[DFT-PBEsol] In2TaNbO8 (P2): speed of sound (longitudinal, polycrystalline) = 6.099 km/s, isotropic aggregate V_S = 3.073 km/s, Debye temperature from elastic wave velocities = 447.1 K